First-principles data

cubic GaP, antisite P on the Ga sublattice, net spin 0 μB at charge 0 and 1 μB at charge -1; DD-r2SCAN; transition level ε(−/0) measured from the VBM: 1.94 eV; transition level ε(−/0) measured down from the CBM: 0.42 eV